First-principles data

According to r2SCAN meta-GGA, Ca3In in P63/mmc has a width of the hyperbolic region of 0.00 eV and an average imaginary part of the interband relative permittivity (800–2500 nm) of 30. At the r2SCAN meta-GGA level, Mg5AgSn4 in P4/mmm shows a width of the hyperbolic region of 0.00 eV and an average imaginary part of the interband relative permittivity (800–2500 nm) of 36.